Calculations on the Cl–Ta complex (Cl(S)–Ta(Mo)) in 2H-moly disulfide (P6_3/mmc) (2H phase, at the experimental lattice parameters, q = 0) with r2SCAN (remark: such values missed their lab check, which had only other elements) yield an average change in sulfur 2p binding energy from its perfect-crystal value for 2 atoms 4.1 Å from the defect center (initial-state approximation) of 0.06 eV and an average change in molybdenum 3d binding energy from its perfect-crystal value for 2 atoms 4.1 Å from the defect center (initial-state approximation) of -0.14 eV.